## free-standing (010) slab of polar orthorhombic (Pca21) Hf0.5Zr0.5O2 with 2 cation layers, [001] polar axis, Hf and Zr on alternating atomic planes, H2O adsorbed on both surfaces at 2 per 27 Å² each
one-shot HSE06 on r2SCAN+rVV10 orbitals and geometries results
remark: not checked against measurements; sensitive to the arrangement of H; the k-mesh can miss a band edge
electron affinity measured from the bulk EC to the mean of the two surface vacuum levels: 1.97 eV

## a free-standing (001) film of 6 cation layers cut from tetragonal (P42/nmc) HfO2, indexed on a 3.6 × 3.6 × 5.2 Å cell, with 2 HCl taken up on each face per 25 Å² cell
HSE06 on r2SCAN+rVV10 geometries results
remark: not checked against measurements; sensitive to the arrangement of H; the k-mesh can miss a band edge
electron affinity measured from the bulk EC to the mean of the two surface vacuum levels: 3.71 eV